Calculated properties

According to r²SCAN, Ag on Zn's site next to a vacancy of O in wurtzite ZnO [P63mc] (in its lowest form at each charge) (remark: not checked against measurements) has a relaxation volume at charge +1, Fermi level at the top of the valence band of 9.1 Å³, a relaxation volume (charge state +1, electron reservoir at the CBM) of 10.7 Å³, a change in formation energy per unit tensile biaxial strain in the (001) plane for charge state +1 with the Fermi level at the valence band maximum of -89 meV/%, a lowest slope of formation energy vs. tensile strain among defect orientations, uniaxial stress along [100], charge +1, Fermi level at the valence band maximum of -37 meV/% and a maximum strain derivative of the defect formation energy over orientations, uniaxial tension along [100], charge state +1, Fermi level at the VBM of -16 meV/%.
At the r2SCAN+rVV10 level, o-HfO2 (Pca2_1) anion-doped with Se on 6.25% of the anion sublattice (Hf32O60Se4 supercell, zero stress) shows a mean polar off-site displacement of the anion sublattice from fluorite of 0.293 Å.
At the harmonic transition-state theory on RPBE//rev-vdW-DF2 level, decomposition of adsorbed CH2NH2 to adsorbed CH2 and adsorbed NH2 on Si/Ti-terminated Ti5Si3(0001) (remark: the program warned about an electronic state) shows a log10(k_1/s⁻¹), forward step, T = 200 °C of 6.9, a log10(k_1/s⁻¹), forward step, T = 300 °C of 8.1, a log10(k_1/s⁻¹), forward step, T = 400 °C of 8.9 and a log10 of the site-normalized backward rate constant in s⁻¹ at unit coverages, 300 °C of 0.6.
According to PBE0-D3(BJ) on r2SCAN+rVV10 geometries, the reaction Zn-O + H2 → Zn-H + H-O of one molecule with one Zn-O bond in amorphous InGaZnO4 (at one 1.99 Å bond picked as typical, with the attacked Zn bonded to 4 O, and the leaving O to 3 Zn and 1 In at angles of 107°, 108° and 126° to the bond) (remark: not checked against measurements; a learned potential made the glass; the search is unsure in glasses with a metal) has an energy of the pre-reaction complex relative to the gas-phase molecule and the bare glass of 0.76 eV.
At the HISS level, the In_Si-Al_Si complex in Si (total magnetization (μB): 0 for q = 0, 1 for q = -1) (remark: from an extrapolated curve; such barriers missed their lab check, and real ones can be far lower) shows a classical activation energy for electron capture at charge 0, from the CC diagram of 0.07 eV and a classical activation energy for hole capture at charge -1, from the CC diagram of 1.20 eV.
At the RPBE level, Ru diffusion along the coincident-site Cu(111)/TaN(0001) heterointerface (N-terminated, WC-type TaN) (4:3 surface unit cells, twist angle 30°, in-plane strain in TaN of -0.6% and -0.6%) (remark: the same calculation in r2SCAN missed its lab check; an idealized interface) shows an energy penalty for substitutional occupancy by Ru relative to its most stable state there of 0.00 eV and an energy difference between the substitutional Ru–vacancy pair on Cu sites and the most stable state of Ru there of 0.18 eV.
At the ωB97X-D3(BJ) level, the reactant complex of the gas-phase ligand exchange Ni(EtCp)2 + Al(CH3)3 → Ni(EtCp)(CH3) + Al(EtCp)(CH3)2 (triplet electronic state) shows an Al-C bond distance (bond that forms during the reaction) of 2.47 Å and a Mayer bond order of the Al–C bond formed in the reaction of 0.26.
At the PBEsol on HSE06 geometries level, the H_i-N_As complex in GaAs (charge 0, spin 1/2, about C3v symmetry, nucleus: H with 1 N at 1.04 Å, part of the defect, 2.19 Å from the atom with the most spin) shows a ¹H isotropic hyperfine coupling constant of -11.8 MHz, a ¹H anisotropic hyperfine constant b (A∥ = a + 2b) of 17.5 MHz and a spin density integrated over the atom's Voronoi cell of 0.170 electrons.
At the r2SCAN+rVV10 on r2SCAN geometries level, the recoil ejection of MoBr from the surface of initially bare Mo(110), then modified (added Br: 1.2 per nm²) (kick along the outward normal to the group MoBr as a whole with ligands that it shared with its neighbours, which has 10 Mo-Mo and 2 Br-Mo bonds to the surface and whose Mo lies 2.09 Å below the highest atom, 0.84 nm² cell at 0 K) (remark: the same calculation in r2SCAN missed its lab check on differences between elements' cohesive energies) shows an E_removal (neutral MoBr to infinite separation, unrelaxed) of 8.86 eV.
According to LC-ωPBE-D3(BJ)/SMD//B3LYP-D4 with no outer waters, the aqueous conversion of [In(C3H4N2)2(OH)(H2O)3]²⁺ (octahedral, singlet, ligand bound by 2 ring N, protonated at ring N ×2) to [In(C3H4N2)2(OH)(H2O)4]²⁺ (pentagonal bipyramidal, singlet, ligand bound by 2 ring N, protonated at ring N ×2) (balanced by liquid water; ligand, in any protonation state: imidazole) (remark: not checked against measurements) has a standard Gibbs free energy change at 25 °C of 31.6 kJ/mol.
At the harmonic transition-state theory on rev-vdW-DF2 level, the reaction AlH(Cp)* → AlH* + (Cp)* on Al/Ir-terminated IrAl(110) (remark: this method missed its lab check on barriers; an adsorbate's ring lies on the surface, and has nearly left its metal; only an estimate, as no saddle converged) shows a log10(k_1/s⁻¹), forward step, T = 200 °C of 5.6, a log10(k_1/s⁻¹), forward step, T = 300 °C of 7.0 and a log10(k_1/s⁻¹), forward step, T = 400 °C of 8.0.
According to PBEsol on r2SCAN+rVV10 geometries, perovskite BaTiO3 with 1 Ce for Ti in 8 formula units (stress-free, space group R3m, pseudocubic axes a ≤ b ≤ c) (remark: not checked against measurements) has an average Born effective charge of Ba along the a axis of 2.79 e, a bb component of the Born effective charge tensor averaged over Ba sites of 2.79 e, a mean Born effective charge Z*_cc of Ba of 2.79 e, an average Born effective charge of Ti along the a axis of 5.71 e, a bb component of the Born effective charge tensor averaged over Ti sites of 5.71 e and a mean Born effective charge Z*_cc of Ti of 5.71 e.
At the rev-vdW-DF2 level, outward diffusion of H at the Al/Ru-terminated RuAl(110) surface (1.3 H atoms/nm², from its most stable site up to 2.15 Å deep to that on the surface) (remark: not checked against measurements) shows an energy barrier for the entire pathway, neglecting zero-point vibrational energy of 0.00 eV, a zero-point vibrational energy (ZPVE) correction to the barrier height of -0.07 eV and a rate prefactor ν at 300 °C of 1.1e+13 s⁻¹.
According to PBEsol at r2SCAN's lattice, the point defect Be_Al in alpha-Al2O3 [R-3c] (charge -1, C3 symmetry, atom: the defect's Be, with 3 O as neighbours) has a highest local vibrational mode (LVM) frequency with only this atom allowed to move of 662 cm^-1.
At the optB88-vdW//rev-vdW-DF2 level, the reaction Ti(N(CH3)2)2(NH3)(Cp)* → Ti(N(CH3)2)(NH3)(Cp)* + N(CH3)2* on N/Ti-terminated TiN(100) (remark: this method puts whole depositions too far uphill) shows a reaction energy with each species adsorbed separately of -0.20 eV.
At the rev-vdW-DF2 level, SiH4* dissociating into SiH3* and H* on Ru/Si-terminated RuSi (CsCl type) (110) precovered with 3.1 PF3 per square nanometre (periodic surface cell of 0.97 square nanometres) (remark: this method missed its lab check on clean surfaces' barriers) shows a forward barrier E_a,fwd, referenced to the adsorbed reactant of 0.29 eV, a reverse activation energy relative to the separately adsorbed products of 0.46 eV, an E_TS − E(gas-phase reactant) of -0.97 eV and a change in transition-state energy from the clean surface, with both energies relative to the gas of 0.24 eV.
At the HSE06 on r2SCAN geometries level, a Ga atom (bonded to 5 O; to 4 O without the defect; 2.66 Å from the defect) at interstitial H (charge -1; as a hydroxyl; nearest metals Ga at 2.5 Å, Ga at 2.7 Å, In at 2.7 Å, In at 2.7 Å and Zn at 2.8 Å) in amorphous multicomponent oxide with In, Ga and Zn cations in a mole ratio of 1:4:1 (remark: such values missed their lab check; a learned potential made the glass; metals trap two of the electrons, and in HSE06 such forms are almost never as stable as charge +1; includes a lasting rearrangement of the glass; the sign means little, as η is near 1) shows a ⁷¹Ga QCC (C_Q) of -15.8 MHz.
According to r2SCAN+rVV10, one Ne atom on free-standing monolayer 1H-WS2 with a vacancy of one W and three of its S neighbours (cut from the upper face) (at the transition state for passing through) (remark: the defect has reconstructed, with an atom moved to another site) has a mean in-plane displacement of the closest S atoms away from the guest (opening widening) of 0.43 Å, a maximum displacement of the membrane atoms of 1.08 Å, an energy penalty for distortion of the host sheet of 1.56 eV and a net spin moment of 0.00 μ_B.
According to r2SCAN+rVV10, a surface Ni atom (bonded to 9 Ni, and to C of the adsorbate; 0.1 Å above the adsorbate-free surface's top heavy atom) beside the adsorbed product of the step ZnEt2 → ZnEt* + Et* on clean (111) surface of nickel (θ = 1.20 nm⁻²) (remark: the product may have lower forms) has a Ni-Ni bond length (min) of 2.44 Å, a largest bonded Ni–Ni distance of 2.49 Å and a length of the Ni-C bond to the adsorbed species of 2.06 Å.
At the r2SCAN on HSE06 geometries level, the N_O-F_O complex in zircon-type ZrSiO4 (charge +1, spin 1/2, about Cs symmetry, nucleus: O with 1 Si at 1.63 Å and 2 Zr at 2.12 to 2.30 Å, 2.78 Å from the atom with the most spin, mean of 2 alike) (remark: in a test radical the isotropic part was over 25% off the all-electron value) shows an isotropic hyperfine parameter a for ¹⁷O of -11.5 MHz and an axial component of the ¹⁷O hyperfine tensor, (A∥ − A_iso)/2 of -5.13 MHz.
According to PBE0-D3(BJ)/SMD//B3LYP-D4, the aqueous cleavage of the Si-C bond of Si(OSiH3)(OH)2-CH3 (a cluster model of a low-k organosilicate) by water (helped by NH3) (3 further explicit waters, etchant at 1 mol/L, associative path) (remark: this method missed its lab check) has an activation free energy at 25 °C (largest rise from the reactants or any earlier minimum) of 148.9 kJ/mol and a per-bond log10 TST rate (rate in s⁻¹) for 1 M etchant at T = 25 °C of -13.3.
At the binary-encounter-Bethe (BEB) theory on G0W0 levels//ωB97X-D3(BJ) level, gaseous GeH3(NHtBu) (name: (tert-butylamino)germane) (remark: not checked against measurements) shows a total electron-impact ionization cross section Q_ion(70 eV) of 18.9 Å², a total electron-impact ionization cross section Q_ion(100 eV) of 18.2 Å², a total electron-impact ionization cross section Q_ion(200 eV) of 14.2 Å², a total electron-impact ionization cross section Q_ion(500 eV) of 8.16 Å² and a total electron-impact ionization cross section Q_ion(1000 eV) of 4.91 Å².
According to r2SCAN-D4//ωB97X-D3(BJ), gaseous CoCp(CO)(py) (name: carbonyl(cyclopentadienyl)(pyridine)cobalt) (remark: a ground state's spin is unsure) has a singlet energy relative to the triplet (without ZPE) of -0.35 eV.
According to rev-vdW-DF2, CH3CH2OH adsorbed on the Ir(111) surface with 3.1 preadsorbed acetylacetonate ligands per nm² (1.61 nm² cell, acac: acetylacetonate) (remark: this method missed its lab check on clean surfaces; the layer has a lower arrangement that the search missed; the search may have missed a lower arrangement of the layer; the clean surface's cell may differ in width) has an adsorption energy relative to that on the clean surface (positive = destabilized) of 0.30 eV.